{"compound": "few-layer WS2 (4 layers, stacking order AbA CaC AbA BaB)", "system": "site letters run upward through the stack, cations lowercase and anions uppercase", "method": "rev-vdW-DF2", "remark": "not checked against measurements", "perpendicular separation of neighbouring atomic planes across the gap between layers 1 and 2 from the bottom [Å]": 3.052, "perpendicular separation of neighbouring atomic planes across the gap between layers 2 and 3 from the bottom [Å]": 3.050, "perpendicular separation of neighbouring atomic planes across the gap between layers 3 and 4 from the bottom [Å]": 3.056}
{"compound": "4-layer-thick WSe2 nanosheet with an AbA BcB CaC AcA stacking pattern", "system": "site letters run upward through the stack, cations lowercase and anions uppercase", "method": "rev-vdW-DF2", "remark": "not checked against measurements", "perpendicular separation of neighbouring atomic planes across the gap between layers 1 and 2 from the bottom [Å]": 3.183, "perpendicular separation of neighbouring atomic planes across the gap between layers 2 and 3 from the bottom [Å]": 3.183, "perpendicular separation of neighbouring atomic planes across the gap between layers 3 and 4 from the bottom [Å]": 3.175}
{"compound": "5-layer MoS2 with AbA CaC AcA CbC BcB stacking", "system": "site letters run upward through the stack, cations lowercase and anions uppercase", "method": "r2SCAN+rVV10", "perpendicular separation of neighbouring atomic planes across the gap between layers 1 and 2 from the bottom [Å]": 3.099, "perpendicular separation of neighbouring atomic planes across the gap between layers 2 and 3 from the bottom [Å]": 3.111, "perpendicular separation of neighbouring atomic planes across the gap between layers 3 and 4 from the bottom [Å]": 3.090, "perpendicular separation of neighbouring atomic planes across the gap between layers 4 and 5 from the bottom [Å]": 3.118}
{"compound": "3-layer stack of InSe in AbbA BccB AbbA stacking", "system": "site letters run upward through the stack, cations lowercase and anions uppercase", "method": "r2SCAN+rVV10", "perpendicular separation of neighbouring atomic planes across the gap between layers 1 and 2 from the bottom [Å]": 3.122, "perpendicular separation of neighbouring atomic planes across the gap between layers 2 and 3 from the bottom [Å]": 3.122}